DFT results

Formula & System & Theory & Remark & Quadrupole coupling C_Q of ¹⁷O [MHz] \\
\hline
amorphous InGaZnO4 (cooled at 3 K/ps) & O atom (bonded to 1 Ga and 3 Zn; 3.46 Å from the defect) at an O vacancy holding one H (charge +1; as H on metal; the missing O was bonded to 2 In and 1 Zn; nearest metals Zn at 2.1 Å, In at 2.1 Å, In at 2.1 Å, Ga at 3.0 Å and Zn at 3.5 Å) & HSE06 on r²SCAN geometries & such values missed their lab check; a learned potential made the glass & 3.70 \\